Computed values

compound & case & method & remark & result \\
\hline
Mo–O bond cleavage in MoO$_{2}$(OH)-OMoO$_{2}$OH (a cluster model of MoO$_{3}$) by F⁻ in aqueous solution & 1 M etchant, 3 more waters treated explicitly, bond from the metal to the incoming group forms first & ωB97M-V/SMD//B3LYP-D4 & this method missed its lab check; includes the metal's uptake of water; the metal may hold too few waters; forms with a further bridge, which can be much lower, were left out & electronic complexation energy (reactant complex minus separated reactants) -103.2 kJ/mol; ΔE$_{el}$(separated reactants → TS1, Mo–F formation + H transfer) -92.8 kJ/mol; ΔE$_{elec}$ (separated reactants → INT, bond intact, new metal-bound group other than H2O) -117.5 kJ/mol; electronic energy of the product complex relative to the isolated reactants -99.2 kJ/mol \\
the aqueous cleavage of the B-O bond of B(OH)2-OSi(OH)3 (a cluster model of borosilicate glass) by water (helped by H3PO4) & 3 further explicit waters, etchant at 1 mol/L, associative path & ωB97M-V/SMD//B3LYP-D4 & this method missed its lab check & electronic complexation energy (reactant complex minus separated reactants) -46.3 kJ/mol; E$_{el}$(TS1, B-O formation) − E$_{el}$(separated reactants) -34.0 kJ/mol; ΔE$_{elec}$ of the first intermediate (adduct) vs. separated reactants -43.5 kJ/mol; electronic energy of the transition state involving 2 hydrogen transfers (TS2) referenced to the infinitely separated reactants -10.1 kJ/mol; ΔE$_{el}$(separated reactants → adduct IM2) -13.3 kJ/mol; electronic energy of the third saddle point (B-O breaking) relative to the separated-reactant limit -11.2 kJ/mol \\
peracetic acid (PAA) oxidation of the Si–Si bond of the Si model cluster SiH(OH)$_{2}$–SiH$_{3}$ in aqueous solution & 3 more waters included explicitly, 1 mol dm⁻³ etchant, oxidation proceeds stepwise & ωB97M-V/SMD//B3LYP-D4 & this method missed its lab check & electronic complexation energy (reactant complex minus separated reactants) -44.2 kJ/mol; ΔE$_{el}$(separated reactants → TS1, Si–O formation + H transfer) 7.5 kJ/mol; electronic energy of the intermediate adduct with respect to the isolated reactants 1.3 kJ/mol; electronic energy of the second transition state relative to the separated reactants (Si-O forms, Si-Si breaks, O-O breaks and H transfer) 6.9 kJ/mol; electronic energy of the product complex relative to the isolated reactants -609.1 kJ/mol \\
breaking of the Si-Si bond by HF in aqueous solution (SiGe modeled as the cluster Si(GeH$_{3}$)(SiH$_{3}$)(OH)-SiH$_{3}$) & 1 M etchant, 3 more waters treated explicitly, associative channel & ωB97M-V/SMD//B3LYP-D4 & this method missed its lab check & electronic complexation energy (reactant complex minus separated reactants) -32.5 kJ/mol; electronic energy of the first transition state (Si–F bond formation with 2 hydrogen transfers) with respect to the isolated reactants -0.6 kJ/mol; electronic energy of the intermediate adduct with respect to the isolated reactants -8.0 kJ/mol; electronic energy of the second transition state relative to the separated reactants (Si-Si breaks and 2 H transfers) 39.9 kJ/mol; electronic energy of the product complex relative to the isolated reactants -134.2 kJ/mol \\
the aqueous cleavage of the Si-O bond of Si(OH)2-O in the ring Si(OH)2O(SiH2O) (a cluster model of strained SiO2) by HF & 3 further explicit waters, etchant at 1 mol/L, associative path & ωB97M-V/SMD//B3LYP-D4 & this method missed its lab check & electronic complexation energy (reactant complex minus separated reactants) -38.2 kJ/mol; E$_{el}$(TS1, Si-F formation) − E$_{el}$(separated reactants) -25.4 kJ/mol; electronic energy of the intermediate adduct with respect to the isolated reactants -86.2 kJ/mol; ΔE(TS2, Si–O cleavage + H transfer) vs. separated reactants -77.3 kJ/mol; electronic energy of the product complex relative to the isolated reactants -157.8 kJ/mol \\
water-induced Si–N bond scission in aqueous Si(NH$_{2}$)$_{3}$-N(CH$_{3}$)$_{2}$ (a molecular model of SiCN) & microsolvated by 3 additional waters, in pure water, associative channel & ωB97M-V/SMD//B3LYP-D4 & this method missed its lab check & electronic complexation energy (reactant complex minus separated reactants) -44.9 kJ/mol; E$_{el}$(TS1, Si-O formation) − E$_{el}$(separated reactants) -0.3 kJ/mol; electronic energy of the intermediate adduct with respect to the isolated reactants -83.4 kJ/mol; electronic energy ΔE of the second TS (rupture of the Si–N bond) measured from the separated reactants -72.3 kJ/mol; electronic energy of the product complex relative to the isolated reactants -101.1 kJ/mol \\
aqueous cleavage of the Sn-O bond of Sn(OH)3-OGa(OH)2(H2O) (a cluster model of an oxide of In, Ga, Zn or Sn, such as IGZO or ITO) by HF with H3O⁺ & 3 additional explicit water molecules, 1 M preassociated etchant, incoming ligand binds to the metal first & ωB97M-V/SMD//B3LYP-D4 & this method missed its lab check; includes the metal's uptake of water; the metal may hold too few waters; forms with a further bridge, which can be much lower, were left out & electronic complexation energy (reactant complex minus separated reactants) -170.2 kJ/mol; E$_{el}$(TS1, Sn-F formation) − E$_{el}$(separated reactants) -148.9 kJ/mol; ΔE$_{el}$(INT1, bond intact, new non-aqua ligand on the metal) vs. separated reactants -203.8 kJ/mol; electronic energy of the transition state involving 2 hydrogen transfers (TS2) referenced to the infinitely separated reactants -148.2 kJ/mol; electronic energy of the second intermediate (bond intact, new non-water ligand on the metal) relative to separated reactants -152.7 kJ/mol; electronic energy of the third saddle point (Sn-O breaking) relative to the separated-reactant limit -145.2 kJ/mol \\
cleavage of the Si–N bond of the silicon nitride cluster model Si(NH$_{2}$)$_{3}$-NHSiH$_{3}$ by H$_{2}$SO$_{4}$ in aqueous solution & associative mechanism, 3 additional explicit waters, preformed etchant complex at 1 mol/L & ωB97M-V/SMD//B3LYP-D4 & this method missed its lab check & electronic complexation energy (reactant complex minus separated reactants) -106.8 kJ/mol; E$_{el}$(TS1, Si-O formation) − E$_{el}$(separated reactants) -101.2 kJ/mol; ΔE$_{elec}$ of the first intermediate (adduct) vs. separated reactants -132.1 kJ/mol; electronic energy of TS2 (H transfer) relative to the separated reactants -127.7 kJ/mol; ΔE$_{el}$(separated reactants → adduct IM2) -175.6 kJ/mol; electronic energy of the third transition state (hydrogen transfer) with respect to the separated reactants -174.5 kJ/mol \\
Si–F bond cleavage in Si(OH)$_{2}$F-F by H2O in aqueous solution & microsolvated by 3 additional waters, in pure water, associative channel & ωB97M-V/SMD//B3LYP-D4 & this method missed its lab check & electronic complexation energy (reactant complex minus separated reactants) -44.1 kJ/mol; E$_{el}$(TS1, Si-O formation) − E$_{el}$(separated reactants) -29.3 kJ/mol; ΔE$_{elec}$ of the first intermediate (adduct) vs. separated reactants -36.0 kJ/mol; electronic energy of TS2 (H transfer) relative to the separated reactants -22.6 kJ/mol; ΔE$_{el}$(separated reactants → adduct IM2) -37.0 kJ/mol; electronic energy of the third transition state relative to the separated reactants (Si-F breaks and 2 H transfers) -1.9 kJ/mol \\
aqueous cleavage of the Si-Si bond of SiF-Si under the dimer of a nine-atom cage cut from Si(100) and capped with H (a cluster model of silicon) by HF & 1 M etchant, 3 more waters treated explicitly, associative channel & ωB97M-V/SMD//B3LYP-D4 & this method missed its lab check & electronic complexation energy (reactant complex minus separated reactants) -21.3 kJ/mol; ΔE$_{el}$(separated reactants → TS1, Si–F formation + H transfer) -2.7 kJ/mol; electronic energy of the intermediate adduct with respect to the isolated reactants -9.7 kJ/mol; electronic energy of the second transition state relative to the separated reactants (Si-Si breaks and H transfer) 32.6 kJ/mol; electronic energy of the product complex relative to the isolated reactants -121.1 kJ/mol \\
aqueous cleavage of the Al-N bond of [Al(OH)3-NH2]⁻ (a cluster model of AlN in an alkali) by acid hydrolysis with H3O⁺ & microsolvated by 3 additional H2O, c(etchant) = 1 mol/L, bond hydrolysis & ωB97M-V/SMD//B3LYP-D4 & this method missed its lab check; includes the metal's uptake of water; the metal may hold too few waters & electronic complexation energy (reactant complex minus separated reactants) -191.1 kJ/mol; electronic energy of the Al–N bond-breaking TS with respect to the isolated reactants -145.7 kJ/mol; electronic energy of the product complex relative to the isolated reactants -196.3 kJ/mol \\
SiF$_{3}$-SiH$_{3}$ + HO$_{2}$⁻ reaction in water (Si–Si bond oxidation, silicon cluster model) & 3 more waters included explicitly, 1 mol dm⁻³ etchant, oxidation proceeds stepwise & ωB97M-V/SMD//B3LYP-D4 & this method missed its lab check & electronic complexation energy (reactant complex minus separated reactants) -36.2 kJ/mol; ΔE$_{elec}$ of the first intermediate (adduct) vs. separated reactants -51.1 kJ/mol; electronic energy of the transition state involving 2 hydrogen transfers (TS2) referenced to the infinitely separated reactants -47.1 kJ/mol; ΔE$_{el}$(separated reactants → adduct IM2) -134.5 kJ/mol; electronic energy of the third transition state relative to the separated reactants (Si-O forms and 3 H transfers) -60.8 kJ/mol; relative electronic energy of intermediate 3 (adduct, separated reactants as zero) -105.2 kJ/mol \\
cleavage of the Si–O bond in Si(OSiH$_{3}$)$_{2}$(CH$_{3}$)-OSiH$_{3}$, a molecular model of low-k organosilicate glass, by the F⁻ ion in water & 1 M etchant, 3 more waters treated explicitly, associative channel & ωB97M-V/SMD//B3LYP-D4 & this method missed its lab check & electronic complexation energy (reactant complex minus separated reactants) -32.4 kJ/mol; E$_{el}$(TS1, Si-F formation) − E$_{el}$(separated reactants) -23.9 kJ/mol; electronic energy of the intermediate adduct with respect to the isolated reactants -33.9 kJ/mol; electronic energy ΔE of the second TS (rupture of the Si–O bond) measured from the separated reactants -0.4 kJ/mol; electronic energy of the product complex relative to the isolated reactants -5.3 kJ/mol \\
Si–O bond cleavage in Si(OSiH$_{3}$)F$_{2}$-OSiH$_{3}$ (a cluster model of SiO$_{2}$) by HF in aqueous solution & 1 M etchant, 3 more waters treated explicitly, associative channel & ωB97M-V/SMD//B3LYP-D4 & this method missed its lab check & electronic complexation energy (reactant complex minus separated reactants) -30.2 kJ/mol; electronic energy of the first transition state (Si–F bond formation with 2 hydrogen transfers) with respect to the isolated reactants -20.7 kJ/mol; ΔE$_{elec}$ of the first intermediate (adduct) vs. separated reactants -51.5 kJ/mol; electronic energy of TS2 (H transfer) relative to the separated reactants -26.7 kJ/mol; ΔE$_{el}$(separated reactants → adduct IM2) -28.6 kJ/mol; electronic energy of the third saddle point (Si-O breaking) relative to the separated-reactant limit -17.8 kJ/mol \\
the aqueous cleavage of the Si-N bond of SiF3-NHSi(OH)3 (a cluster model of silicon nitride) by HF with H3O⁺ & 3 further explicit waters, etchant at 1 mol/L, its parts already together, associative path & ωB97M-V/SMD//B3LYP-D4 & this method missed its lab check & electronic complexation energy (reactant complex minus separated reactants) -45.2 kJ/mol; ΔE$_{el}$(separated reactants → TS1, Si–F formation + H transfer) -40.3 kJ/mol; ΔE$_{elec}$ of the first intermediate (adduct) vs. separated reactants -76.3 kJ/mol; electronic energy of TS2 (H transfer) relative to the separated reactants -50.0 kJ/mol; ΔE$_{el}$(separated reactants → adduct IM2) -100.4 kJ/mol; electronic energy of the third transition state relative to the separated reactants (Si-O forms and H transfer) -88.5 kJ/mol \\
the aqueous cleavage of the Si-O bond of SiF3-OSiH3 (a cluster model of SiO2) by water (helped by H3PO4) & 3 further explicit waters, etchant at 1 mol/L, associative path & ωB97M-V/SMD//B3LYP-D4 & this method missed its lab check & electronic complexation energy (reactant complex minus separated reactants) -38.4 kJ/mol; E$_{el}$(TS1, Si-O formation) − E$_{el}$(separated reactants) -22.2 kJ/mol; ΔE$_{elec}$ of the first intermediate (adduct) vs. separated reactants -41.7 kJ/mol; electronic energy of TS2 (H transfer) relative to the separated reactants -41.0 kJ/mol; ΔE$_{el}$(separated reactants → adduct IM2) -47.3 kJ/mol; electronic energy of the third transition state (hydrogen transfer) with respect to the separated reactants -23.3 kJ/mol \\
the aqueous cleavage of the Si-O bond of Si(OH)3-OH by HF with H3PO4 & 3 further explicit waters, etchant at 1 mol/L, its parts already together, associative path & ωB97M-V/SMD//B3LYP-D4 & this method missed its lab check & electronic complexation energy (reactant complex minus separated reactants) -36.2 kJ/mol; ΔE$_{el}$(separated reactants → TS1, Si–F formation + H transfer) -14.8 kJ/mol; ΔE$_{elec}$ of the first intermediate (adduct) vs. separated reactants -39.4 kJ/mol; electronic energy of TS2 (H transfer) relative to the separated reactants -34.7 kJ/mol; ΔE$_{el}$(separated reactants → adduct IM2) -56.1 kJ/mol; electronic energy of the third saddle point (Si-O breaking) relative to the separated-reactant limit -46.6 kJ/mol \\
aqueous cleavage of the Si-O bond of SiF2-O in the ring SiF2O(SiH2O)4 (a cluster model of SiO2) by water & microsolvated by 3 additional waters, in pure water, associative channel & ωB97M-V/SMD//B3LYP-D4 & this method missed its lab check & electronic complexation energy (reactant complex minus separated reactants) -31.5 kJ/mol; E$_{el}$(TS1, Si-O formation) − E$_{el}$(separated reactants) -22.0 kJ/mol; ΔE$_{elec}$ of the first intermediate (adduct) vs. separated reactants -37.3 kJ/mol; electronic energy of TS2 (H transfer) relative to the separated reactants -30.1 kJ/mol; ΔE$_{el}$(separated reactants → adduct IM2) -36.1 kJ/mol; electronic energy of the third transition state (hydrogen transfer) with respect to the separated reactants -14.2 kJ/mol \\
the aqueous cleavage of the Si-N bond of Si(NH2)(OH)2-N(SiH3)2 (a cluster model of silicon nitride) by OH⁻ & 3 further explicit waters, etchant at 1 mol/L, associative path & ωB97M-V/SMD//B3LYP-D4 & this method missed its lab check & electronic complexation energy (reactant complex minus separated reactants) -87.5 kJ/mol; ΔE$_{el}$(separated reactants → TS1, Si–O formation + H transfer) -31.3 kJ/mol; ΔE$_{elec}$ of the first intermediate (adduct) vs. separated reactants -74.3 kJ/mol; electronic energy of TS2 (H transfer) relative to the separated reactants -43.4 kJ/mol; ΔE$_{el}$(separated reactants → adduct IM2) -67.2 kJ/mol; electronic energy of the third transition state (hydrogen transfer) with respect to the separated reactants -58.7 kJ/mol \\
aqueous cleavage of the Si-O bond of Si(OH)2-O in the ring Si(OH)2O(Si(OH)2O)2 (a cluster model of strained SiO2) by HF & 1 M etchant, 3 more waters treated explicitly, associative channel & ωB97M-V/SMD//B3LYP-D4 & this method missed its lab check & electronic complexation energy (reactant complex minus separated reactants) -56.9 kJ/mol; ΔE$_{el}$(separated reactants → TS1, Si–F formation + H transfer) -32.9 kJ/mol; electronic energy of the intermediate adduct with respect to the isolated reactants -44.1 kJ/mol; ΔE(TS2, Si–O cleavage + H transfer) vs. separated reactants -34.6 kJ/mol; electronic energy of the product complex relative to the isolated reactants -72.1 kJ/mol \\
aqueous cleavage of the Si-O bond of Si(OSi(OH)3)(OH)2-OSi(OH)3 (a cluster model of SiO2) by OH⁻ & 1 M etchant, 3 more waters treated explicitly, associative channel & ωB97M-V/SMD//B3LYP-D4 & this method missed its lab check & electronic complexation energy (reactant complex minus separated reactants) -128.5 kJ/mol; ΔE$_{el}$(separated reactants → TS1, Si–O formation + H transfer) -80.3 kJ/mol; electronic energy of the intermediate adduct with respect to the isolated reactants -109.6 kJ/mol; electronic energy ΔE of the second TS (rupture of the Si–O bond) measured from the separated reactants -87.1 kJ/mol; electronic energy of the product complex relative to the isolated reactants -111.1 kJ/mol \\
the aqueous cleavage of the Ge-H bond of Ge(OH)3-H by water & 3 further explicit waters, in pure water, associative path & ωB97M-V/SMD//B3LYP-D4 & this method missed its lab check & electronic complexation energy (reactant complex minus separated reactants) -40.8 kJ/mol; electronic energy of the first transition state (Ge–O bond formation with 2 hydrogen transfers) with respect to the isolated reactants 26.9 kJ/mol; electronic energy of the intermediate adduct with respect to the isolated reactants 22.0 kJ/mol; E$_{elec}$ of the Ge–H cleavage/H-transfer transition state TS2 relative to the sum of the isolated reactant energies 98.7 kJ/mol; electronic energy of the product complex relative to the isolated reactants -23.5 kJ/mol \\
the aqueous oxidation of the Ge-Si bond of Ge(SiH3)2F-SiH3 (a cluster model of SiGe) by H2O2 & 3 further explicit waters, etchant at 1 mol/L, multistep oxidation & ωB97M-V/SMD//B3LYP-D4 & this method missed its lab check & electronic complexation energy (reactant complex minus separated reactants) -34.7 kJ/mol; electronic energy of the first transition state (Si–O bond formation with 2 hydrogen transfers) with respect to the isolated reactants 31.8 kJ/mol; electronic energy of the intermediate relative to the separated reactants (with the bond whole) 24.8 kJ/mol; electronic energy of the second transition state relative to the separated reactants (Ge-O forms, Ge-Si breaks, O-O breaks and 2 H transfers) 40.2 kJ/mol; electronic energy of the product complex relative to the isolated reactants -482.2 kJ/mol \\
Si–O bond cleavage in Si(OSiH$_{3}$)$_{3}$-OH (a cluster model of SiO$_{2}$) by HCl in aqueous solution & 3 additional explicit water molecules, 1 M preassociated etchant, direct pathway without adduct formation & ωB97M-V/SMD//B3LYP-D4 & this method missed its lab check & electronic complexation energy (reactant complex minus separated reactants) -42.4 kJ/mol; electronic energy of the transition state relative to the separated reactants (Si-Cl forms, Si-O breaks and 2 H transfers) 22.4 kJ/mol; electronic energy of the product complex relative to the isolated reactants 0.4 kJ/mol \\
aqueous hydrolysis of the Si-N bond of SiF$_{3}$-NHSiH$_{3}$ (Si3N4 cluster model) assisted by F⁻ & 1 M etchant, 3 more waters treated explicitly, associative channel & ωB97M-V/SMD//B3LYP-D4 & this method missed its lab check & electronic complexation energy (reactant complex minus separated reactants) -36.5 kJ/mol; E$_{el}$(TS1, Si-F formation) − E$_{el}$(separated reactants) -33.0 kJ/mol; ΔE$_{elec}$ of the first intermediate (adduct) vs. separated reactants -106.0 kJ/mol; second-transition-state electronic energy ΔE measured from the isolated reactants (Si–O bond making) -72.9 kJ/mol; ΔE$_{el}$(separated reactants → adduct IM2) -84.8 kJ/mol; ΔE$_{el}$ for separated reactants → TS3 (2 H transferred) -61.9 kJ/mol \\
the aqueous cleavage of the Ga-O bond of GaF2(H2O)-OGa(OH)2(H2O) (a cluster model of Ga2O3) by HF & 3 further explicit waters, etchant at 1 mol/L, a path on which the metal first binds the new group & ωB97M-V/SMD//B3LYP-D4 & this method missed its lab check; includes the metal's uptake of water; the metal may hold too few waters; forms with a further bridge, which can be much lower, were left out & electronic complexation energy (reactant complex minus separated reactants) -86.2 kJ/mol; ΔE$_{el}$(separated reactants → TS1, Ga–F formation + H transfer) -72.2 kJ/mol; ΔE$_{elec}$ (separated reactants → INT, bond intact, new metal-bound group other than H2O) -104.0 kJ/mol; electronic energy ΔE of the second TS (rupture of the Ga–O bond) measured from the separated reactants -82.2 kJ/mol; electronic energy of the product complex relative to the isolated reactants -96.4 kJ/mol \\
the aqueous cleavage of the Ge-Ge bond of GeH(SiH3)2-GeH3 (a cluster model of SiGe) by F⁻ & 3 further explicit waters, etchant at 1 mol/L, direct path with no adduct & ωB97M-V/SMD//B3LYP-D4 & this method missed its lab check & electronic complexation energy (reactant complex minus separated reactants) -24.4 kJ/mol; electronic energy of the first transition state relative to the separated reactants (Ge-F forms, Ge-O forms and Ge-Ge breaks) 88.9 kJ/mol; ΔE$_{el}$(INT, bond cleaved, new group on the central atom) vs. separated reactants 78.9 kJ/mol; electronic energy of TS2 (H transfer) relative to the separated reactants 120.6 kJ/mol; electronic energy of the product complex relative to the isolated reactants 21.8 kJ/mol \\
the aqueous oxidation of the Si-Ge bond of SiH(SiH3)2-GeH3 (a cluster model of SiGe) by HO2⁻ & 3 further explicit waters, etchant at 1 mol/L, multistep oxidation & ωB97M-V/SMD//B3LYP-D4 & this method missed its lab check & electronic complexation energy (reactant complex minus separated reactants) -34.4 kJ/mol; E$_{el}$(TS1, Si-O formation) − E$_{el}$(separated reactants) -24.8 kJ/mol; electronic energy of the intermediate adduct with respect to the isolated reactants -40.9 kJ/mol; electronic energy of the second transition state relative to the separated reactants (Ge-O forms, Si-Ge breaks, O-O breaks and H transfer) -5.1 kJ/mol; electronic energy of the product complex relative to the isolated reactants -459.4 kJ/mol \\
aqueous etching reaction in which HF acts with H$_{3}$PO$_{4}$ to split the Si–N bond of Si(OH)$_{3}$-N(SiH$_{3}$)$_{2}$ (a model cluster for Si3N4) & associative mechanism, 3 additional explicit waters, preformed etchant complex at 1 mol/L & ωB97M-V/SMD//B3LYP-D4 & this method missed its lab check & electronic complexation energy (reactant complex minus separated reactants) -47.1 kJ/mol; E$_{el}$(TS1, Si-F formation) − E$_{el}$(separated reactants) -20.3 kJ/mol; ΔE$_{elec}$ of the first intermediate (adduct) vs. separated reactants -38.3 kJ/mol; electronic energy of the transition state involving 2 hydrogen transfers (TS2) referenced to the infinitely separated reactants -32.4 kJ/mol; ΔE$_{el}$(separated reactants → adduct IM2) -56.0 kJ/mol; electronic energy of the third transition state (hydrogen transfer) with respect to the separated reactants -30.1 kJ/mol \\
the aqueous cleavage of the Ge-O bond of Ge(OH)3-OGeH3 (a cluster model of GeO2) by OH⁻ & 3 further explicit waters, etchant at 1 mol/L, associative path & ωB97M-V/SMD//B3LYP-D4 & this method missed its lab check & electronic complexation energy (reactant complex minus separated reactants) -84.1 kJ/mol; ΔE$_{el}$(separated reactants → TS1, Ge–O formation + H transfer) -50.4 kJ/mol; electronic energy of the intermediate adduct with respect to the isolated reactants -100.0 kJ/mol; electronic energy ΔE of the second TS (rupture of the Ge–O bond) measured from the separated reactants -54.8 kJ/mol; electronic energy of the product complex relative to the isolated reactants -78.9 kJ/mol \\
Ge–Si bond cleavage in GeH$_{2}$(SiH$_{3}$)-SiH$_{3}$ (SiGe cluster model) by HF$_{2}$⁻ and NH$_{4}$⁺ in aqueous solution & 3 additional explicit water molecules, 1 M preassociated etchant, direct pathway without adduct formation & ωB97M-V/SMD//B3LYP-D4 & this method missed its lab check & electronic complexation energy (reactant complex minus separated reactants) -24.8 kJ/mol; electronic energy of the transition state relative to the separated reactants (Ge-F forms, Ge-Si breaks and H transfer) 117.0 kJ/mol; electronic energy of the product complex relative to the isolated reactants -29.1 kJ/mol \\
the aqueous cleavage of the Si-N bond of Si(NH2)3-NHSiH3 (a cluster model of silicon nitride) by HF with acetic acid & 3 further explicit waters, etchant at 1 mol/L, its parts already together, associative path & ωB97M-V/SMD//B3LYP-D4 & this method missed its lab check & electronic complexation energy (reactant complex minus separated reactants) -75.1 kJ/mol; E$_{el}$(TS1, Si-F formation) − E$_{el}$(separated reactants) -69.3 kJ/mol; ΔE$_{elec}$ of the first intermediate (adduct) vs. separated reactants -121.7 kJ/mol; electronic energy of TS2 (H transfer) relative to the separated reactants -100.9 kJ/mol; ΔE$_{el}$(separated reactants → adduct IM2) -126.8 kJ/mol; electronic energy of the third saddle point (Si-N breaking) relative to the separated-reactant limit -84.0 kJ/mol \\